Computed values

amorphous phase of SrTiO3, reaction Ti-O + H2 → Ti-H + H-O of one molecule with one Ti-O bond, single site picked for low TS energy, d(Ti–O) = 1.98 Å, attacked Ti coordination 5 O, leaving O coordination 3 Ti + 1 Sr, angles to the bond at that O = 96°, 107°, 156°; PBE0-D3(BJ) on r²SCAN+rVV10 geometries (remark: barely checked against measurements; a learned potential made the glass; other bonds change too; probably about 0.2 eV too low, to judge by coupled cluster on molecules; the search is unsure in glasses with a metal; reducing the cations instead may be far more favourable; the attacked bond doesn't fully break); ETS (vs. free gas + empty glass) 0.62 eV
amorphous In-Zn-O with In:Zn = 2:1, O atom (bonded to 2 In and 2 Zn; 2.60 Å from the defect) at an O vacancy with one H 2.7 Å away (charge -1; as H on metal; the missing O was bonded to 3 In and 1 Zn; the metals nearest to the vacant site are In at 1.5 Å, In at 2.1 Å, Zn at 2.2 Å, In at 2.4 Å and In at 3.7 Å); LAK on r²SCAN geometries (remark: such values missed their lab check; a learned potential made the glass; it may ionize in a larger cell; metals trap two of the electrons, and in HSE06 such forms are almost never as stable as charge +1); ¹⁷O quadrupolar coupling constant C_Q 1.63 MHz
amorphous In-Zn-O with In:Zn = 5:1, O atom (bonded to 4 In at 2.16 to 2.39 Å), no defects, quench #4; r²SCAN with semicore states (remark: such values missed their lab check; a learned potential made the glass); ¹⁷O quadrupolar coupling constant C_Q 2.68 MHz
sphalerite zinc selenide, Sb_Se, [defect] = 1×10²⁰ cm⁻³, q = -1, ignoring scattering from mobile carriers; r²SCAN + T-matrix and Boltzmann transport (remark: this method missed its lab check on dopants that give free carriers; the defect's scattering is probably a little low; the change in the bonds probably reaches beyond the atoms calculated); average inverse phonon lifetime due to defects at 0.5 THz 0.019 ns⁻¹; average inverse phonon lifetime due to defects at 1 THz 0.55 ns⁻¹; average inverse phonon lifetime due to defects at 1.5 THz 10 ns⁻¹; average inverse phonon lifetime due to defects at 2 THz 45 ns⁻¹; average inverse phonon lifetime due to defects at 3 THz 36 ns⁻¹
amorphous Ga-Zn oxide (Ga:Zn = 1:1), Zn atom (bonded to 4 O at 1.89 to 2.00 Å), defect-free, quenched sample 8; r²SCAN with semicore states (remark: such values missed their lab check; a learned potential made the glass); ⁶⁷Zn quadrupole coupling constant (C_Q) -17.4 MHz
HI* + Cl* → HCl* + I* on Rh(111) (6.0 Cl/nm² precoverage), 1.01 nm² surface supercell; rev-vdW-DF2 (remark: this method missed its lab check on clean surfaces' barriers; the barrier may be too low, as DFT didn't follow the whole path; DFT didn't follow the whole path); activation barrier from reactants adsorbed at infinite separation 0.61 eV; ETS − E(separately adsorbed products) 1.21 eV
aluminum arsenide (AlAs) [No. 216], under isotropic tensile stress; RPBE; stress under hydrostatic tension at 0.8% mean linear strain 1.43 GPa; stress under hydrostatic tension at 2% mean linear strain 3.30 GPa; stress under hydrostatic tension at 4% mean linear strain 5.75 GPa; stress under hydrostatic tension at 6% mean linear strain 7.50 GPa; stress under hydrostatic tension at 8% mean linear strain 8.70 GPa; stress under hydrostatic tension at 10% mean linear strain 9.47 GPa
Ir(acac)(CO)2* → Ir(CH3C(O)CC(CH3)O)(CO)2* + H* on Ir(111) with 15.5 preadsorbed Zn atoms per nm², 1.61 nm² cell, acac: acetylacetonate; harmonic transition-state theory on rev-vdW-DF2 (remark: this method missed its lab check on clean surfaces' barriers; may be too fast, as any rise to the separated fragments isn't counted); base-10 logarithm of the forward reaction rate constant in s⁻¹ at 200 °C -15.9; base-10 logarithm of the forward reaction rate constant in s⁻¹ at 300 °C -11.0; base-10 logarithm of the forward reaction rate constant in s⁻¹ at 400 °C -7.6; log₁₀ of the surface reaction probability per collision from the gas phase at 300 °C -21.6
O-deficient site (V_O) with added H close to the a-Al2O3/a-InGaZnO4 interface, distance from interface 1 into the amorphous Al2O3: 1.2 Å; HSE (remark: one site in one model; the defect moves or rebonds away from this site; a lower structure may be missing; the passivant doesn't stay bonded at the defect; includes a wider rearrangement of the stack; its depth differs with its charge; not checked against measurements); ΔE_pass relative to H2 molecules, EF at mid-gap of a-InGaZnO4 (negative = exothermic) -1.78 eV
substitutional Zn atom in the top layer of Ti(0001); rev-vdW-DF2 (remark: this method missed its lab check on pure metals; magnetic, but relaxed without spin); E_f(Zn_Ti) with respect to solid Zn and Ti -0.88 eV; segregation energy relative to the equivalent site 4.5 Å below the surface (negative if this site is favored) -0.47 eV
dinickel silicide (Ni2Si) [No. 62], Cr_Si; RPBE on r²SCAN geometries (remark: not checked against measurements); defect formation energy of dissolved Cr, chemical potentials fixed by bulk Cr and bulk Si 1.96 eV
H-terminated Ge(100)-(2×1) (one H per dimer atom), recoil ejection of Ge from the surface, outward normal kick of 10.96 eV, Ge site with 4 Ge-Ge bonds to the surface, 2.72 Å down from the uppermost atom, 1.28 nm² surface cell at 0 K, one trajectory; r²SCAN molecular dynamics; normal component of the Ge kinetic energy after 9.8 fs 9.68 eV; normal component of the Ge kinetic energy after 21.07 fs 7.30 eV; normal component of the Ge kinetic energy after 33.42 fs 5.98 eV; normal component of the Ge kinetic energy after 46.62 fs 5.33 eV; normal component of the Ge kinetic energy after 59.82 fs 4.70 eV; normal component of the Ge kinetic energy after 73.02 fs 3.98 eV
wurtzite GaN [P63mc], Ca on Ga's site next to Si on Ga's site, in its lowest form at each charge; HSE (remark: not checked against measurements); relaxation volume for q = +1, EF at the VBM 5.8 Å^3; relaxation volume (charge state +1, electron reservoir at the CBM) 11.9 Å^3; dE_f/dε_∥ ((001) biaxial strain, tension positive, charge state +1, EF = E_VBM) -180 meV/%; dE_f/dε for uniaxial stress ∥ [100] (ε > 0 in tension, q = +1, EF = E_VBM, min. over orientations) -89 meV/%; upper limit over orientations of the formation energy vs. tensile strain slope, uniaxial stress along [100], charge +1, Fermi energy at the valence band edge -44 meV/%
amorphous Ga-Zn-O with Ga:Zn = 2:1, O atom (neighbours Zn at 1.86 Å (which has 4 O), Ga at 1.89 Å (5 O), Ga at 1.92 Å (5 O)), defect-free quenched configuration #5, spectral broadening 1 eV, measured ZnO peak used as the energy calibration standard; LAK with a full core hole on r²SCAN geometries (remark: not checked against measurements; a learned potential made the glass); O K-edge σ_abs at peak 1 of 3 1.28 Mb; O K-edge absorption cross section at the 2nd of 3 peaks 0.84 Mb; O K-edge XANES intensity at the top of peak 3 of 3 (as a cross section) 0.45 Mb
fluorinated alpha-Al2O3(0001), 15.3 F/nm², ligand transfer F* + Si(CH3)3(OCH3) → OCH3* + SiF(CH3)3, which hands OCH3 to a top Al atom (originally bonded to 3 O and 3 F), surface unit cell of 1.37 nm²; r²SCAN+rVV10 (remark: not checked against measurements; a surface atom is also pulled from its site; the product has a lower form); energy of the separated products relative to the separated reactants 2.55 eV; ΔE_des of the gaseous product 1.14 eV
clean Si(111)-2×2 adatom model, reaction Si3H8(g) → SiH(SiH3)2* + H* (dissociative adsorption; SiH(SiH3)2 goes to the Si adatom and H to the Si rest atom) at an adatom and the nearest rest atom (bare Si and bare Si), 1.54 nm² surface cell; transition-state theory on rev-vdW-DF2//r²SCAN+rVV10 (remark: r2SCAN+rVV10 missed its lab check on barriers); log10 of the first-order rate constant in s⁻¹ for barrier crossing from the adsorbed state at 800 °C 9.5; log10 of the first-order rate constant in s⁻¹ for barrier crossing from the adsorbed state at 1000 °C 9.9
hexagonal lanthanum oxide, Zn_La, charge 0, spin 1/2, about Cs symmetry, nucleus: La with 7 O at 2.32 to 2.84 Å, 5.28 Å from the atom with the most spin, mean of 2 alike; r²SCAN on HSE06 geometries (remark: a lower, rearranged state exists; the isotropic part lacks core polarization); ¹³⁹La Fermi contact hyperfine coupling 3.68 MHz; axial component T of the ¹³⁹La A-tensor (A∥ = a_iso + 2T) 1.65 MHz
V_Si near the SiO2/Si0.75Ge0.25(110) interface (Si0.75Ge0.25 pseudomorphic to Si), in Si0.75Ge0.25, 0.8 Å off interface 1, site with 1 O and 3 Si bonds, EF − E_VBM(Si0.75Ge0.25) = 0, Si as reservoir; HISS (remark: one site in one model; includes a wider rearrangement of the stack; not converged with the cell's size; not checked against measurements); E_form(q = +2) 2.66 eV
anatase TiO2(101), bare, reaction AlMe3 → AlMe2* + Me* (dissociative adsorption), 1.16 nm² surface cell; transition-state theory on r²SCAN+rVV10 (remark: this method missed its lab check on barriers); log10 of the first-order rate constant in s⁻¹ for barrier crossing from the adsorbed state at 100 °C 8.7; log10 of the first-order rate constant in s⁻¹ for barrier crossing from the adsorbed state at 200 °C 9.7; log10 of the first-order rate constant in s⁻¹ for barrier crossing from the adsorbed state at 300 °C 10.3; log10 of the first-order rate constant in s⁻¹ for barrier crossing from the adsorbed state at 400 °C 10.8
Ga2O3 (amorphous), Ga atom (with a share of the trapped electrons; neighbours O at 1.88, 1.95 and 1.97 Å; nearest metal Ga at 2.42 Å; 1.38 Å from the defect) at an O vacancy with one H 2.1 Å away (charge -1; as H on metal; the missing O was bonded to 3 Ga; the metals nearest to the vacant site are Ga at 1.4 Å, Ga at 1.6 Å, Ga at 2.2 Å, Ga at 3.2 Å and Ga at 3.6 Å); r²SCAN ΔSCF (remark: not checked against measurements; a learned potential made the glass; metals trap two of the electrons; without the cell's charged background, about 0.2 eV higher per unit of positive charge); core-electron binding energy shift ΔCEBE of Ga 2p from the Ga mean in the defect-free film -0.24 eV
cubic Y2O3 [Ia-3], N on O's site next to interstitial H, charge +1, spin 1/2, about C1 symmetry, nucleus: N with 1 H at 1.04 Å and 4 Y at 2.40 to 2.60 Å, part of the defect and with the most spin; PBEsol on HSE06 geometries (remark: this charge is never the stable one); isotropic part of the nitrogen-14 hyperfine tensor 13.9 MHz; ¹⁴N dipolar HFCC A_dip (A∥ = A_iso + 2A_dip) 28.6 MHz; N↑ − N↓ in the atom's Voronoi cell 0.581 electrons
amorphous phase of HfSiO4, reaction Hf-O + CH3OH → Hf-OCH3 + H-O of one molecule with one Hf-O bond, representative scissile bond of 2.02 Å, attacked Hf center 6-fold coordinated by O, departing O 3-fold by Hf, angled 113° and 147° from that bond; rev-vdW-DF2 on r²SCAN+rVV10 geometries (remark: barely checked against measurements; a learned potential made the glass; other bonds change too; probably about 0.2 eV too low, to judge by coupled cluster on molecules; the search is unsure in glasses with a metal; the attacked bond doesn't fully break); ETS (vs. free gas + empty glass) 1.10 eV
interstitial O in amorphous In-Ga-Zn oxide (In:Ga:Zn = 4:1:1); HISS (remark: a learned potential made the glass; not checked against measurements, and a related check on crystals missed); spread (1σ) of the 0/-2 defect transition level over sites 0.20 eV; standard deviation of ε(0/-2) − E_VBM across sites 0.22 eV
ScCl3* dissociation to ScCl2* and Cl* on the Al/Sc-terminated Al3Sc(111) surface at a preadsorbed CH3 coverage of 8.6 nm⁻², 1.16 nm² surface supercell; harmonic transition-state theory on optB88-vdW//rev-vdW-DF2 (remark: the same calculation in rev-vdW-DF2 missed its lab check on clean surfaces' barriers; any barrier to entering the layer is left out; only an estimate, as no saddle converged; may be too fast, as any rise to the separated fragments isn't counted); log10 of the reactive uptake coefficient at 300 °C, excluding site blocking by the layer -6.3
amorphous In-Ga-O with In:Ga = 2:1, O atom (bonded to 3 In and 1 Ga; 3.15 Å from the defect) at an O vacancy with one H 2.8 Å away (charge -1; as H on metal; the missing O was bonded to 2 In and 2 Ga; the metals nearest to the vacant site are In at 1.8 Å, Ga at 1.9 Å, In at 2.2 Å, Ga at 2.5 Å and Ga at 3.6 Å); r²SCAN (remark: not checked against measurements; a learned potential made the glass; metals trap two of the electrons, and in HSE06 such forms are almost never as stable as charge +1; includes a lasting rearrangement of the glass; without the cell's charged background, about 0.2 eV higher per unit of positive charge; with the core hole its sign may differ); initial-state O 1s core-level binding energy shift relative to the O average in the defect-free film 0.55 eV; ΔEB(O 1s, initial state) with respect to the same site in the defect-free cell 0.04 eV
substitutional As on the Sn site in freestanding 1T-SnSe2 monolayer; r²SCAN+rVV10; most stable charge state for EF at midgap 0.00 e
surface reaction SiF(ads) → F(ads) + Si(ads) on Pt(111); rev-vdW-DF2 (remark: this method missed its lab check; the saddle has no imaginary mode on a rigid slab; the top lies below the separated reactants or products); reaction barrier measured from the adsorbed reactant 2.39 eV
amorphous In-Zn-O with In:Zn = 1:1, In atom (bonded to 6 O; 2.90 Å from the defect) at interstitial H (charge +1; as a hydroxyl; nearest metals Zn at 2.2 Å, In at 2.6 Å, In at 2.7 Å, In at 2.7 Å and In at 2.9 Å); r²SCAN (remark: such values missed their lab check, which had only other elements; a learned potential made the glass; the sign means little, as η is near 1); C_Q (e²qQ/h) of ¹¹⁵In 110 MHz; electric-field-gradient (EFG) asymmetry η 0.98
anatase TiO2 with 1 Zn for Ti and 2 F for O in 16 formula units, lowest arrangement found, stress-free; r²SCAN+rVV10 (remark: this method missed its lab check; these methods wrongly put other TiO2 phases below rutile); total-energy difference (this phase minus rutile) 26.3 meV per formula unit
(0001) surface of β-Si3N4 bearing 6.0 NH2 and 6.0 NH per square nanometer, gain peak (mostly the N-H stretch of weakly hydrogen-bonded NH bonded to two Si) in the infrared difference spectrum (after less before, reacting groups only, field normal to the surface, 20 cm-1 line width) of the step N-H* + SiCl4 → N-SiCl3* + HCl, 1.5 nm² supercell; r²SCAN+rVV10 (remark: such values missed their lab check in r2SCAN+rVV10; the product may have lower forms); harmonic normal-mode frequency 3480 cm-1
reaction ScBr* + H* → Sc* + HBr* on Sc/Si-terminated ScSi(010) (axes c < a < b); harmonic transition-state theory on optB88-vdW//rev-vdW-DF2 (remark: the same calculation in rev-vdW-DF2 missed its lab check on barriers; the path's real top is probably higher; only an estimate, as no saddle converged); lg(k_rev/s⁻¹) at 300 °C, site-normalised, unit coverages 13.1
zinc-blende GaP [F-43m], Si on Ga's site next to Te on P's site, charge 0, C3v symmetry; r²SCAN; mean Si–P distance over 3 neighbors of the defect Si atom in a 64-site cell with one k-point 2.298 Å; total spin magnetic moment 0 Bohr magnetons